Computed values

1. 1 ML H on diamond(111), i.e. one H atom per top-layer C atom, etch step (*C)3CH + HCl(g) → (*C)3CCl + H2(g) (HCl replacing H), computational cell spanning 0.88 nm² in the surface plane: r²SCAN+rVV10 equilibrium length of the product's new C-Cl bond 1.87 Å